DFT results

a-In-Zn-O (cation ratio In:Zn = 1:2), O atom (bonded to 1 In and 3 Zn at 1.91 to 2.12 Å), pristine structure from quench run 2 by r2SCAN with semicore states (remark: such values missed their lab check; a learned potential made the glass) -> electric quadrupole coupling constant C_Q of the O-17 nucleus 2.24 MHz
reaction Co(acac)2(g) + 2 SiH2I2(g) → CoSi2(s) + 3 C2H2(g) + 4 CO(g) + 6 H2(g) + 2 I2(g), acac: acetylacetonate by ωB97M(2) with measured sublimation enthalpies and rev-vdW-DF2's formation energy of the solid (remark: the same calculation in ωB97M-V missed its lab check) -> heat of reaction at 298 K (ΔH) 11.97 eV
am-InGaZnO4, In atom (bonded to 5 O; to 6 O without the defect; 2.37 Å from the defect) at an O vacancy (charge +2; the missing O was bonded to 2 In and 2 Zn; nearest metals Zn at 2.2 Å, In at 2.4 Å, In at 2.4 Å, Ga at 3.0 Å and Zn at 3.5 Å) by LAK on r2SCAN geometries (remark: such values missed their lab check, which had only other elements; a learned potential made the glass; includes a lasting rearrangement of the glass) -> ¹¹⁵In nuclear quadrupole coupling constant (C_Q) 327 MHz
H-terminated Si0.5Ge0.5(100)-(2×1) with one H per dimer atom, etch step (*Ge)(*GeH)(*Si)SiH + H(g) → (*GeH)(*Si)SiH2 + *Ge• (H• breaking the Si-Ge back bond, from the Si side), at a site with one Si that starts bonded to H at 1.49, Si at 2.36, Ge at 2.40 and Ge at 2.45 Å, whose 2.40 Å bond breaks, 1.22 nm² cell by HSE06-D3(BJ)//r2SCAN+rVV10 with a ωB97M-V cluster correction (remark: not checked against measurements; one random arrangement of the alloy) -> E(product) − E(separated reactants) -1.13 eV
pristine Cu(111), band of the C-C stretch of CH3 bonded to C (mixed with the rock of CH3 bonded to C; skeletal bend at S bonded to C and two Cu; one mode per cell) at the reacting site after the step EtSH → SEt* + H* (EtSH dissociates at a bond to H), A_cell = 0.9 nm² by r2SCAN+rVV10 (remark: not checked against measurements; the product may have lower forms) -> infrared intensity I⊥ (per cell, field perpendicular to the surface plane) 0.4 km/mol
rutile SnO2, point defect Ni(Sn), defect charge q = 0, orientation-averaged by r2SCAN + T-matrix and Boltzmann transport (remark: this method missed its lab check) -> kL (300 K, defect conc. 1e17 cm⁻³) 47.1 W m-1 K-1, phononic thermal conductivity at 300 K with 1 × 10¹⁸ defects per cubic centimeter 47.0 W m-1 K-1, lattice thermal conductivity κl (300 K, 1e19 defects/cm³) 46.0 W m-1 K-1, phonon thermal conductivity at 300 K and a defect density of 1 × 10²⁰ cm⁻³ 38.9 W m-1 K-1, 300 K lattice thermal conductivity at a defect density of 1E21 cm-3 21.9 W m-1 K-1
TiAlN2 in I4_1/amd, no. 141, Zn diffusion via vacancies, ordered alloy, substitutional on the N site, paired with a N vacancy by r2SCAN (remark: not checked against measurements; activation energies built on it missed their lab check) -> migration barrier in all three dimensions 3.66 eV, E_saddle,max (solute hops) − E_min (solute–vacancy pair) 0.88 eV
amorphous InGaZnO_x (In/Ga/Zn molar ratio 1/1/2), Ga atom (bonded to 4 O at 1.83 to 1.85 Å), pristine structure from quench run 1 by HSE06 on r2SCAN geometries (remark: such values missed their lab check; a learned potential made the glass; the sign means little, as η is near 1) -> gallium-71 quadrupolar coupling C_Q 5.1 MHz
gas-phase dissociation WO2H(OiPr)⁺ → W(O)H(OiPr) + O⁺ by ωB97M-V//ωB97X-D3(BJ) (remark: not checked against measurements) -> dissociation energy at 0 K 10.60 eV
oxygen vacancy near the a-SiO2/a-InGaZnO4 interface, 5.9 Å into the amorphous SiO2 from interface 2, total charge 0, reaction: Si-Si + a free H atom → Si• + H-Si, or a bridge of H by HISS (remark: one path at one site in one model; not checked against measurements) -> energy of the initial state relative to the neutral site alone and a free H atom 0.03 eV, energy of the transition state relative to the neutral site alone and a free H atom 0.10 eV
dissociative electron capture by gaseous FeOF to give FeF + O⁻ by PBE0-D3(BJ)//ωB97X-D3(BJ) (remark: not checked against measurements; a ground state's spin is unsure) -> 0 K thermochemical limit for the reaction 2.90 eV
interstitial C at the Σ5 (310)[001] symmetric tilt grain boundary in fluorite NiSi2, one solute atom per 0.92 nm² by r2SCAN (remark: not checked against measurements; the fracture surfaces are metastable; the cut leaves faces that lie above the crystal's plain ones) -> Rice-Wang change in cleavage work per impurity atom (negative when embrittling), impurity left in place on cleavage 0.27 eV, change in work of separation per unit area (solute left in its as-cleaved position) 0.05 J/m^2, free-surface segregation energy from an interstitial site in bulk NiSi2 (negative if bound), solute left where the cleavage finds it -2.08 eV
a-In-Zn-O (cation ratio In:Zn = 5:1), In atom (with a share of the trapped electrons; neighbours O at 2.10, 2.13, 2.17 and 2.28 Å; nearest metal In at 2.83 Å; 4.34 Å from the defect) at interstitial H (charge -1; as a hydroxyl; nearest metals In at 2.4 Å, In at 2.7 Å, In at 2.7 Å, In at 2.7 Å and In at 2.8 Å) by r2SCAN (remark: such values missed their lab check, which had only other elements; a learned potential made the glass; it may ionize in a larger cell; metals trap two of the electrons, and in HSE06 such forms are almost never as stable as charge +1) -> ¹¹⁵In nuclear quadrupole coupling constant (C_Q) 268 MHz, ηQ 0.57
PtAl in P2_13, no. 198, freestanding 1.72 nm (110) film, 30 atomic planes thick, aluminum outermost on each side, initially 0.65 Å from the aluminum–platinum plane beneath by RPBE on rescaled r2SCAN geometries (remark: not checked against measurements) -> energy per atom relative to the bulk crystal at 0 K 0.171 eV per atom, excess energy per unit nominal surface area at 0 K 1.59 J/m^2
oxygen vacancy (V_O) in the vicinity of the Si4O5N2/Si(001) interface, within a-Si4O5N2, 1.3 Å beyond interface 2, first shell of 2 Si by HSE06 (remark: one site in one model; one charge is only metastable; this method missed its lab check) -> 1D configuration coordinate offset ΔQ, charge states +2/+1 3.2 amu^½ Å
magnesium- and silicon-codoped wurtzite AlN, with 4.17% and 4.17% of cation sites occupied, respectively, fully relaxed, single Al44Mg2Si2N48 SQS by r2SCAN+rVV10 -> cell volume normalized per cation site 20.79 Å^3, axial ratio c/a 1.602, internal parameter u averaged over the cell 0.3816